Calculated properties

According to PET-OMAD-S (machine-learned potential), ordered Mg0.25Zn0.75SiN2 (P1) has a VRH shear modulus G of 111.8 GPa, an E_VRH of 281.1 GPa, a frequency of the highest optical mode at Γ in the computed cell of 922.8 cm-1, a mixing energy relative to MgSiN2 and ZnSiN2 in the Pna21 structure of -1.161 meV/atom, a ν (Hill average) of 0.257 and a longitudinal sound speed in the polycrystalline material of 8.765 km s⁻¹.
At the DFT (r2SCAN) level, ordered Zn0.5Cd0.5Te (P-4m2) shows a VRH shear modulus G of 18.45 GPa, an E_VRH of 48.64 GPa, a mixing energy relative to CdTe and ZnTe in the F-43m structure of 12.78 meV/atom, a ν (Hill average) of 0.318, a longitudinal sound speed in the polycrystalline material of 3.498 km s⁻¹ and a speed of sound (shear waves, polycrystal) of 1.806 km s⁻¹.
According to PET-OMat-S (machine-learned potential), AuCuSnBi (P3m1) has a VRH shear modulus G of 15.51 GPa, an E_VRH of 43.31 GPa, an elastic stiffness constant C11 of 87.02 GPa, an elastic stiffness constant C12 of 64.34 GPa, an elastic stiffness constant C13 of 54.11 GPa and an elastic stiffness constant C33 of 107.5 GPa.
At the GFN1-xTB (tight binding) level, zincblende Si0.5Ge0.5 (F-43m) shows a VRH shear modulus G of 39.29 GPa, an E_VRH of 100.6 GPa, a ΔH_mix from the Fd-3m end members Si and Ge of -50.24 meV/atom, a ν (Hill average) of 0.281, a longitudinal sound speed in the polycrystalline material of 5.970 km s⁻¹ and a speed of sound (shear waves, polycrystal) of 3.297 km s⁻¹.
According to PET-MAD-S 1.6 (machine-learned potential), NaBiSSe (R3m) has a VRH shear modulus G of 24.45 GPa, an E_VRH of 60.72 GPa, an elastic stiffness constant C11 of 79.81 GPa, an elastic stiffness constant C12 of 23.87 GPa, an elastic stiffness constant C13 of 23.25 GPa and an elastic stiffness constant C33 of 56.59 GPa.
At the PET-OMat-S (machine-learned potential) level, TaNb2CN2 (Immm) shows a VRH shear modulus G of 123.3 GPa, an E_VRH of 322.1 GPa, a ν (Hill average) of 0.306, a longitudinal sound speed in the polycrystalline material of 6.632 km s⁻¹, a speed of sound (shear waves, polycrystal) of 3.505 km s⁻¹ and a Debye temperature derived from elastic moduli of 521.1 K.
According to PET-MAD-S 1.6 (machine-learned potential), ordered Hf0.2Zr0.2Ti0.6N (Imm2) has a VRH shear modulus G of 142.6 GPa, an E_VRH of 356.0 GPa, a frequency of the highest optical mode at Γ in the computed cell of 559.2 cm-1 and a mixing energy relative to HfZr4N5 and HfTi4N5 in the Immm structure of 31.09 meV/atom.
According to PET-OMAD-S (machine-learned potential), ordered Sb2S1.5Te1.5 (C2/m) has a VRH shear modulus G of 15.85 GPa, an E_VRH of 39.81 GPa, a ν (Hill average) of 0.256, a longitudinal sound speed in the polycrystalline material of 2.898 km s⁻¹, a speed of sound (shear waves, polycrystal) of 1.659 km s⁻¹ and a Debye temperature derived from elastic moduli of 181.0 K.
According to MACE-MPA-0 (machine-learned potential), Zr3VN4 (Cmmm) has a VRH shear modulus G of 112.3 GPa, an E_VRH of 286.5 GPa, a frequency of the highest optical mode at Γ in the computed cell of 490.1 cm-1, a ν (Hill average) of 0.276, a longitudinal sound speed in the polycrystalline material of 7.249 km s⁻¹ and a speed of sound (shear waves, polycrystal) of 4.033 km s⁻¹.
According to PET-OMat-S (machine-learned potential), Al2InGa3N6 (C2/m) has a VRH shear modulus G of 107.8 GPa, an E_VRH of 274.4 GPa, a frequency of the highest optical mode at Γ in the computed cell of 652.9 cm-1, a mixing energy relative to InGaN2 and AlGaN2 in the R-3m structure of 52.34 meV/atom, a ν (Hill average) of 0.272 and a longitudinal sound speed in the polycrystalline material of 7.312 km s⁻¹.
According to MACE-MPA-0 (machine-learned potential), ordered In0.4Al0.6As (Imm2) has a VRH shear modulus G of 27.58 GPa, an E_VRH of 72.62 GPa, a frequency of the highest optical mode at Γ in the computed cell of 344.4 cm-1, a ν (Hill average) of 0.317, a Vickers hardness predicted by an empirical model of 4.164 GPa and a longitudinal sound speed in the polycrystalline material of 4.807 km s⁻¹.
At the DFT-PBEsol level, CsLuS2 (R-3m) shows a VRH shear modulus G of 29.81 GPa, an E_VRH of 73.95 GPa, an elastic stiffness constant C11 of 87.86 GPa, an elastic stiffness constant C12 of 22.98 GPa, an elastic stiffness constant C13 of 26.57 GPa and an elastic stiffness constant C33 of 100.8 GPa.
According to MACE-MPA-0 (machine-learned potential), ordered Hg0.375Zn0.625Se (Pm) has a VRH shear modulus G of 18.28 GPa and an E_VRH of 48.75 GPa.
At the SevenNet-l3i5 (machine-learned potential) level, TiVO4 (Pc) shows a VRH shear modulus G of 78.36 GPa and an E_VRH of 206.5 GPa.
At the rigid-ion Morse (force field) level, SnGe2O6 (C2) shows a VRH shear modulus G of 13.41 GPa, an E_VRH of 26.48 GPa, a frequency of the highest optical mode at Γ in the computed cell of 1012 cm-1, a ν (Hill average) of -0.013, a longitudinal sound speed in the polycrystalline material of 2.695 km s⁻¹ and a speed of sound (shear waves, polycrystal) of 1.918 km s⁻¹.
At the PET-MAD-S 1.6 (machine-learned potential) level, IrPtSi2 (P2_1/m) shows a VRH shear modulus G of 96.17 GPa, an E_VRH of 243.8 GPa, a ν (Hill average) of 0.268, a longitudinal sound speed in the polycrystalline material of 4.926 km s⁻¹, a speed of sound (shear waves, polycrystal) of 2.774 km s⁻¹ and a Debye temperature derived from elastic moduli of 374.8 K.
According to DFT-PBE, TlInP2 (R3m) (remark: doubtful) has a VRH shear modulus G of 26.88 GPa, an E_VRH of 68.87 GPa, an elastic stiffness constant C11 of 94.32 GPa, an elastic stiffness constant C12 of 35.83 GPa, an elastic stiffness constant C13 of 27.43 GPa and an elastic stiffness constant C33 of 102.0 GPa.
At the MACE-MPA-0 (machine-learned potential) level, Fe2PtNi9 (P4/mmm) shows a VRH shear modulus G of 97.27 GPa, an E_VRH of 253.1 GPa, an elastic stiffness constant C11 of 293.0 GPa, an elastic stiffness constant C12 of 172.2 GPa, an elastic stiffness constant C13 of 168.5 GPa and an elastic stiffness constant C33 of 303.5 GPa.
At the MACE-MPA-0 (machine-learned potential) level, Sr4NbSnTi2O12 (I4/mmm) shows a VRH shear modulus G of 92.90 GPa, an E_VRH of 233.6 GPa and a frequency of the highest optical mode at Γ in the computed cell of 771.9 cm-1.
At the PET-OMat-S (machine-learned potential) level, ordered Cd0.8Hg0.2S0.2Se0.8 (R3m) shows a VRH shear modulus G of 15.28 GPa, an E_VRH of 41.20 GPa, an elastic stiffness constant C11 of 70.33 GPa, an elastic stiffness constant C12 of 34.65 GPa, an elastic stiffness constant C13 of 30.30 GPa and an elastic stiffness constant C33 of 75.14 GPa.
According to rigid-ion Morse (force field), ordered Ge0.5Sn0.25Si0.25O2 (Immm) has a VRH shear modulus G of 140.1 GPa, an E_VRH of 355.9 GPa, a frequency of the highest optical mode at Γ in the computed cell of 1001 cm-1, a mixing energy relative to GeSiO4 and GeSnO4 in the Cmmm structure of 37.56 meV/atom, a ν (Hill average) of 0.271 and a longitudinal sound speed in the polycrystalline material of 8.668 km s⁻¹.
At the PET-OMAD-S+D3(BJ) (machine-learned potential) level, YScCl6 (R3) shows a VRH shear modulus G of 8.06 GPa, an E_VRH of 20.60 GPa, an elastic stiffness constant C11 of 35.31 GPa, an elastic stiffness constant C12 of 17.02 GPa, an elastic stiffness constant C13 of 4.57 GPa and an elastic stiffness constant C33 of 23.30 GPa.
At the PET-MAD-S 1.6 (machine-learned potential) level, Ti2SiGe (P21/m) shows a VRH shear modulus G of 79.60 GPa and an E_VRH of 198.4 GPa.
According to SevenNet-l3i5+D3(BJ) (machine-learned potential), Ca2TiMnO6 (P4/mmm) has a VRH shear modulus G of 93.52 GPa, an E_VRH of 236.6 GPa, an elastic stiffness constant C11 of 297.1 GPa, an elastic stiffness constant C12 of 114.7 GPa, an elastic stiffness constant C13 of 96.31 GPa and an elastic stiffness constant C33 of 300.1 GPa.
According to PET-OMAD-S (machine-learned potential), TiMoN2 (P-6m2) has a VRH shear modulus G of 194.0 GPa, an E_VRH of 478.1 GPa, an elastic stiffness constant C11 of 548.0 GPa, an elastic stiffness constant C12 of 160.5 GPa, an elastic stiffness constant C13 of 156.0 GPa and an elastic stiffness constant C33 of 641.6 GPa.
At the PET-OMat-S (machine-learned potential) level, ordered MgSn0.5Si0.5N2 (I-4) shows a VRH shear modulus G of 75.22 GPa, an E_VRH of 191.5 GPa, an elastic stiffness constant C11 of 215.7 GPa, an elastic stiffness constant C12 of 89.50 GPa, an elastic stiffness constant C13 of 119.3 GPa and an elastic stiffness constant C33 of 178.8 GPa.
According to PET-MAD-S 1.6 (machine-learned potential), IrMoO5 (Amm2) has a VRH shear modulus G of 83.10 GPa, an E_VRH of 219.7 GPa, a ν (Hill average) of 0.322, a longitudinal sound speed in the polycrystalline material of 6.842 km s⁻¹, a speed of sound (shear waves, polycrystal) of 3.507 km s⁻¹ and a Debye temperature derived from elastic moduli of 498.4 K.
At the MACE-MPA-0 (machine-learned potential) level, ScNbAlGaSb2 (Cm) shows a VRH shear modulus G of 38.35 GPa, an E_VRH of 100.5 GPa, a frequency of the highest optical mode at Γ in the computed cell of 304.8 cm-1 and a mixing energy relative to ScNbGa2Sb2 and ScNbAl2Sb2 in the Amm2 structure of -2.368 meV/atom.
According to MACE-MPA-0 (machine-learned potential), Li6MnCl8 (Fm-3m) has a VRH shear modulus G of 19.13 GPa, an E_VRH of 48.37 GPa, an elastic stiffness constant C11 of 53.76 GPa, an elastic stiffness constant C12 of 24.47 GPa, an elastic stiffness constant C44 of 22.87 GPa and a frequency of the highest optical mode at Γ in the computed cell of 388.4 cm-1.
According to SevenNet-0+D3(BJ) (machine-learned potential), scandium zirconate (R-3) has a VRH shear modulus G of 78.14 GPa, an E_VRH of 203.4 GPa, an elastic stiffness constant C11 of 313.3 GPa, an elastic stiffness constant C12 of 155.7 GPa, an elastic stiffness constant C13 of 128.2 GPa and an elastic stiffness constant C33 of 175.7 GPa.
At the MACE-MPA-0 (machine-learned potential) level, ordered In0.75Al0.25N (Pmmm) shows a VRH shear modulus G of 104.2 GPa and an E_VRH of 263.9 GPa.
At the CHGNet 0.3.0 (machine-learned potential) level, zinc-blende GeC (F-43m) shows a VRH shear modulus G of 25.44 GPa, an E_VRH of 73.25 GPa, an elastic stiffness constant C11 of 220.4 GPa, an elastic stiffness constant C12 of 195.0 GPa, an elastic stiffness constant C44 of 40.37 GPa and a ν (Hill average) of 0.440.